| crystal | symmetry | functional | formation energy [eV atom⁻¹] |
|---|---|---|---|
| Heusler InMgPd2 | - | r²SCAN | -0.7 |
| tetragonal AuGe4Ni4PdRh2 | I4mm | GGA-PBEsol | -0.4 |